DFT results

Compound	Symmetry	System	Method	Remark	Result	lab value
AgInSe2	I4/mcm	-	PBEsol	doubtful: it includes the strain energy of another functional's geometry	formation energy -0.16 eV per atom	AgInSe2 (I-42d): formation enthalpy -0.6265 eV/atom
CrCo2Al	Fm-3m	+2.4% biaxial strain in the (001) plane	PBEsol	-	density 7.176 g/cm³; mean distance to the nearest neighbour 2.456 Å; shortest distance from Co to its first shell of neighbours 2.456 Å; longest distance from Co to its first shell of neighbours 2.456 Å; strain normal to the (001) plane -2.955 %	-